First-principles data

a-SiO2 with 4.1 OH/nm², etch step (*O)3Si(OH) + H2O(g) + H2O(g) → (*O)2Si(OH)2 + *OH + H2O(g) (H2O breaking the Si-O back bond, with a second H2O as the proton's relay), reactant-state bonds at one Si centre: r(Si–O) = 1.59/1.61/1.64/1.65 Å, cell area = 1.45 nm²; r²SCAN+rVV10 (remark: one patch of a glass that a learned potential made; one site of one small amorphous model; the surface is metastable, as it has a lower form); Si-O distance at the transition state (a bond that the reaction forms): 1.78 Å; O-H distance at the transition state (a bond that the reaction forms, shorter of two): 1.01 Å; O-H distance at the transition state (a bond that the reaction forms, longer of two): 1.22 Å; O-H distance at the transition state (a bond that the reaction breaks, shorter of two): 1.20 Å; O-H distance at the transition state (a bond that the reaction breaks, longer of two): 1.60 Å; Si-O distance at the transition state (a bond that the reaction breaks): 1.83 Å